Calculated properties

We ran r2SCAN on HfCoSn [P-62m] and found that its density of states at the Fermi level is 0.21 per eV per atom. We ran r2SCAN+U on Bi2MnF8 [C2/m, #12] and found that its average electron effective mass is 0.82 m_e. We ran HSE06 on KCdScBr6 [P-31c] and found that its calculated direct band gap is 4.28 eV, its calculated E_g (with SOC) is 4.14 eV and its calculated min. direct gap (incl. SOC) is 4.14 eV. When CsTl3Br8 [P-3m1, #164] is calculated with r2SCAN+rVV10, the ab-plane hole mass is 7.2 m_e and the hole effective mass along [001] is 8.0 m_e. We ran r2SCAN on hcp Ag and found that its daylight transmission at 10 nm thickness is 54 %, its bandwidth of hyperbolic dispersion is 0.00 eV and its mean ε2 over 800–2500 nm (interband only, no Drude term) is 0.23. Experiment gives CuSO4 (Pnma) a cohesive energy of 2385.2 kJ/mol (298 K). Experiment gives CuSO4 (chalcocyanite, Pnma) a density of 3.902 g/cm³ (synthetic, from X-ray cell). We ran r2SCAN on CuSO4 [C2/c, #15] and found that its hull distance is 6 meV atom⁻¹, its cohesive energy is 4.25 eV atom⁻¹ and its density ρ is 3.45 g/cm³. We ran r2SCAN on SrIrZnGa [R3m, #160] and found that its real part of the relative permittivity at 633 nm is -8.0 and its imaginary part of the dielectric function at 633 nm is 11. When Cu3AsS3 [C2/c, #15] is calculated with r2SCAN, the m_h* along b is 0.77 m_e, the m* of holes at 4° from the normal to (100) is 1.3 m_e and the effective mass of holes at 4° to the c-axis is 3.6 m_e. When Ag8TeSe6 [Pmn21] is calculated with r2SCAN, the V/N is 23 Å³/atom. We ran HSE06 on C7H7BrOS [P212121, #19] and found that its calculated direct band gap is 4.65 eV and its calculated E_g (with SOC) is 4.57 eV. When Ba2HOI [C2/m, #12] is calculated with r2SCAN+rVV10, the shortest Ba–O bond length is 2.52 angstrom, the shortest Ba–H bond length is 2.57 angstrom and the shortest Ba–I bond length is 3.65 angstrom. When Cs4AuHF2 [P2/m, #10] is calculated with r2SCAN+rVV10, the m_h* along b is 6.5 m_e, the hole effective mass along [001] is 15 m_e and the effective hole mass m_h along the reciprocal axis a* is 24 m_e.